Calculated properties

* aqueous [Sb(C4H4O6)(OH)(H2O)], seesaw, singlet, ligand bound by 1 alcohol O and 1 carboxyl O, protonated at alcohol O and carboxyl O; ligand, in any protonation state: L-tartrate: ωB97M-V/SMD//B3LYP-D4 with no outer waters Wiberg bond order from Sb to the ligand's alcohol O 0.62, Wiberg bond order between antimony and the coordinated carboxyl oxygen 0.52, WBI of the Sb–O(hydroxide) bond 0.69, WBI(Sb–OH₂) 0.20